Simulation summary

| compound | symmetry | case | method | result |
|---|---|---|---|---|
| Cd$_3$BeTe$_4$ | P$\bar{4}$3m, cubic | - | a fit to the RPA's screening (on r²SCAN's bands) | inverse screening length 1.14 Å⁻¹ |
| Na$_2$AgF$_4$ | P2$_1$/c, monoclinic | - | DFT-r2SCAN | ΔH$_f$ -2.29 eV/atom |
| Sr4Hf3TiO12 | Im-3m | - | r²SCAN+rVV10 | volume 13.3 Å3/atom |
| Ca7Ru16VO48 | P-31m | - | DFT-r2SCAN | volume 12.3 Å3/atom |
| CaMg7Ni16O32 | I-42m | - | r²SCAN+U | shear modulus 56 GPa; elastic modulus (E) 151 GPa |
| Cd$_2$Sn$_2$SbP$_3$ | C2, monoclinic | - | DFT-HSE06 | calculated direct gap E$_g$^dir 0.75 eV; calculated band-gap energy (incl. SOC) 0.68 eV |
| SrSnS$_3$ | Pnma, orthorhombic | - | DFT-r2SCAN | magnetic moment 0.00 μ_B/atom |
| YScSe3 | Cmcm | - | r²SCANh | magnetic moment 0.00 μ_B/atom |
| BaBi$_4$O$_9$ | P2/c, monoclinic | - | DFT-r2SCAN | ΔH$_f$ -1.35 eV/atom |
| Ag2ZnSnTe4 | I-4 | - | the study of doping limits (r²SCAN+rVV10, against HSE06's band edges) | p-type Fermi-level pinning energy above the valence-band maximum -0.04 eV; n-type pinning energy below the CBM 0.28 eV |
| Bi3TeS6 | P21/m | (100) surface | r²SCAN+rVV10 | surface formation energy 0.40 J m-2 |
| Hf$_2$Ti$_3$Si$_4$ | P2$_1$/c, monoclinic | - | DFT-r2SCAN | magnetic moment 0.00 μ_B/atom |
| LiNi3Ga4 | R-3m | - | DFT-r2SCAN | B$_0$ 137 GPa |
| NiRhAs6 | Pmmn | - | DFT-r2SCAN | calculated density 6.78 g/cc; E$_{hull}$ (compound itself excluded from the hull) 24 meV atom⁻¹; atomisation energy per atom 3.74 eV/atom; electronic DOS g(E$_F$) 0.35 per eV per atom |
| Heusler Ni$_2$MnSn | Fm$\bar{3}$m, cubic | - | DFT-r2SCAN | shear modulus 46 GPa; elastic modulus (E) 126 GPa |
| ZnMn$_2$O$_6$ | P$\bar{3}$1m, trigonal | - | r²SCAN+U+rVV10 | magnetic moment 0.44 μ_B/atom |
| Mg$_7$HgZn$_4$O$_{12}$ | P3m1, trigonal | (01$\bar{1}$2)-oriented surface | DFT-r2SCAN | surface formation energy 1.31 J m-2 |
| SbTeSe4 | P2/m | (001) surface | r²SCAN+D4 | work function 5.37 eV |
| Ca$_2$Rh$_3$Al$_5$ | Ibam, orthorhombic | (121)-oriented surface | DFT-r2SCAN | surface formation energy 1.29 J m-2 |
| PtTe | P4$_2$/m, tetragonal | - | r²SCAN+rVV10 | degree of elongation of the equilibrium particle shape 1.02; equilibrium morphology flatness 1; surface area fraction of the dominant form on the equilibrium crystal shape 22 %; weighted surface energy of the Wulff shape 0.97 J m-2; E$_f$ of a 5 nm nanoparticle -0.125 eV/atom; Wulff shape sphericity Ψ 0.97 |
| Rh2O3(II)-type Al$_2$O$_3$ | - | vanadium incorporated on the aluminum sublattice | the study of a defect (r²SCAN, against HSE06's band edges) | defect formation energy for a midgap Fermi level, minimized over the allowed atomic chemical potentials 1.01 eV |
| RbGdMo$_2$O$_8$ | Pbcn, orthorhombic | - | DFT-r2SCAN | shear modulus 15 GPa; elastic modulus (E) 40 GPa |
| CeTh$_3$O$_8$ | R$\bar{3}$m, rhombohedral | - | DFT-HSE06 | calculated direct gap E$_g$^dir 3.74 eV; calculated band-gap energy (incl. SOC) 3.53 eV; calculated density 9.43 g/cc; E$_{hull}$ (compound itself excluded from the hull) 7 meV atom⁻¹ |
| MoTe | P6$_3$/m, hexagonal | (21$\bar{3}$0)-oriented surface | r²SCAN+rVV10 | surface formation energy 0.19 J m-2 |